Simulation summary

Q: What does r2SCAN give for YPdCdGe2 in I-4m2?
A: The density is 7.740 g/cm³, the mean distance to the nearest neighbour is 2.648 Å, the lattice constant a is 4.163 Å, the lattice constant c is 11.21 Å and the mean distance from the Cd site to its 4 nearest neighbours is 2.627 Å.